DFT (PBE) run on B2AsSb (space group P3m1), (11-20) surface, 5.3 Å film finished: work function = 5.26 eV